{"formula": "hexagonal antiperovskite Ba3SbN", "case": "temperature: 600, bands: hse06, carriers: holes, doping: 19", "xc": "AMSET without the carriers' screening of phonons (r2SCAN's bands fitted to HSE06's, with spin-orbit coupling)", "p-type Seebeck coefficient S (10¹⁹ cm⁻³, 600 K, AMSET) [μV K⁻¹]": 269, "p-type PF_max (AMSET, 600 K) [μW/(cm K²)]": 3.9, "(S²σ)_max for hole doping along the highest-PF axis (AMSET, T = 600 K) [μW/(cm K²)]": 4.4, "ratio of the maximum p-type power factor along the best axis to the worst-axis power factor at the same carrier concentration (AMSET, 600 K)": 1.5, "dimensionless figure of merit at 600 K, optimized over hole concentration, for an assumed phonon thermal conductivity": 0.19}